Simulation summary

Q: What does PBEsol give for Rh5Al (Cmmm)?
A: The formation enthalpy is -0.3 eV per atom.

Task: estimate the PBEsol result for a (101) film of Fe6Co2N (about 8 Å thick (on the ordered crystal's own axes), with Ni for the outermost Co).
Answer: mean nearest-neighbour (NN) spacing 1.994 Å, separation of the outermost nuclei along the surface normal 6.711 Å and distance from a substituted site to the nearest host atom in the film 2.436 Å

Q: What does r2SCAN+D3(BJ) give for P_Sb in a sheet of SbBO3 (1 in 6)?
A: The substitution energy E_sub is -0.2 eV.

Task: estimate the PBEsol+DMFT result for a (100)-oriented surface of ZrTiAs (I4/mmm) (3.7 Å film).
Answer: maximum PM-phase persistent d-shell moment 0.661 μB, largest instantaneous d-shell magnetic moment 1.767 μB and quasiparticle mass enhancement 1/Z 1.263

Q: What does r2SCAN give for In3Se (R-3m)?
A: The formation enthalpy is -0.3 eV per atom.

Task: estimate the r2SCAN result for a (110)-oriented surface of Co4Pt (I4/m) (12.0 Å film).
Answer: net magnetic moment μ 1.6 μB/atom

Q: What does r2SCAN give for Lu substituting for Pb in PbSe2 (I4/mcm) (25% Lu)?
A: The a-axis length is 6.396 Å, the unit cell dimension c is 7.621 Å, the doped-site bond distance d_avg, averaged over the 8 nearest neighbours is 2.963 Å and the atomic volume change ΔΩ/Ω0 is -4.749 %.

Task: estimate the OFR2 result for a (010)-oriented surface of Ca3Zn (Pnma) (14.9 Å film) (remark: doubtful: it includes the strain energy of another functional's geometry).
Answer: γ_surf 0.6 J/m^2

Task: estimate the r2SCAN result for Y4AuAl3 (P4/mmm).
Answer: volume per atom 23 Å³ per atom

Task: estimate the mBEEF result for Al_i^0 in Ga3AlN2As2 (Cm) (32-atom cell, from the pure elements) (remark: doubtful: it includes the strain energy of another functional's geometry).
Answer: ΔEf 0.8 eV

Task: estimate the r2SCAN+D3(BJ) result for a sheet of TiSe2 (R-3m) (2 layers) (remark: doubtful).
Answer: electron work function 5.4 eV

Task: estimate the BEEF-vdW result for a (0001)-oriented surface of Nb5Mo4 (P-3m1) (8.3 Å film).
Answer: electronic density of states near the Fermi level (within about 0.2 eV) 0.845 states/eV per atom

Q: What does r2SCAN+rVV10 give for a (110)-oriented surface of Co2ZnSi (P4/mmm) (11.4 Å film)?
A: The γ_surf is 2.4 J/m^2.

Q: What does r2SCAN give for a (110) film of Tl5BiTe4 (about 9 Å thick (on the ordered crystal's own axes), with In for the outermost Tl)?
A: The conduction band minimum below the vacuum level is 3.7 eV.

Task: estimate the r2SCAN+D3(BJ) result for a sheet of HfPt2S2Se4 (C2/m) (1 layer).
Answer: cleaving energy 0.4 J/m^2

Task: estimate the MACE-MPA-0 (machine-learned potential) result for a neutral O vacancy (5-fold site) in Ba2CaCu2ZnO6 (P4/mmm) (48-atom cell, from the pure elements).
Answer: ΔEf 3.7 eV

Task: estimate the PBEsol result for Rb2SrCr2O8 (R-3m).
Answer: volume per atom 16 Å³ per atom

Task: estimate the HSE06 result for YFeGe (I4/mmm).
Answer: computed E_gap 0.0 eV

Q: What does HSE06 give for the (100) surface of InAlS2 (I4/mcm) (7.8 Å film)?
A: The computed direct band gap is 0.662 eV.

Task: estimate the HSE06 result for Mo_Sc in 2H-ScCuO2 (1 in 8) (remark: doubtful: it includes the strain energy of another functional's geometry).
Answer: substitution energy E_sub 5.4 eV

Task: estimate the PET-MAD-S 1.6+D3(BJ) (machine-learned potential) result for V_Tl^0 (6-fold site) in Fr2Tl3I5 (C2/m) (30-atom cell, from the pure elements).
Answer: ΔEf 0.4 eV

Q: What does r2SCAN give for Lu_La in T′-La2CuO4 (1 in 10)?
A: The electronic density of states near the Fermi level (within about 0.4 eV) is 0.138 states/eV per atom.

Task: estimate the HSE06 result for the (001) surface of Cs2MoO2S2 (C2/c) (4.4 Å film).
Answer: computed direct band gap 3.647 eV

Q: What does PBEsol give for a (11-20)-oriented surface of Fe2PtNi (R-3m) (6.5 Å film)?
A: The mean nearest-neighbour (NN) spacing is 2.437 Å, the slab thickness between the outermost nuclei is 5.368 Å and the separation of the closest pair of atoms is 2.309 Å.